Computed values

| Compound | Space group | Case | Functional | Remark | Energy of substitution [eV] |
|---|---|---|---|---|---|
| YIrZn | No. 63 | platinum atom occupying an iridium lattice site, 1 in 12 | vdW-DF | doubtful: it includes the strain energy of another functional's geometry | -0.8 |